First-principles data

We ran r²SCAN on the (0001) surface of trigonal Na3InCl6 in P-31c (6.2 Å film) and found that its ionisation energy is 7.13 eV.

We ran mTASK on FrLuS2 (11-20) in R-3m (7.9 Å thick film) and found that its ionisation energy is 4.10 eV.

We ran PBEsol on a film with its surfaces parallel to the (100) planes of RbCaSb (~11 Å thick, outermost Ca replaced by Ba) and found that its ionisation energy is 2.52 eV.

When Sc2Ag2SnS6 (010) in C2/m (16.7 Å thick film) is calculated with PBEsol, the ionisation energy is 5.03 eV.